Calculated properties

Compound & Symmetry & Theory & Atomic volume [Å^3/atom] \\
\hline
Mn$_{2}$ZrSn & Fm$\bar{3}$m, no. 225 & r²SCAN+rVV10 & 17.4 \\
MnF$_{6}$ & P$\bar{1}$, no. 2 & r²SCAN+U+rVV10 & 12.0 \\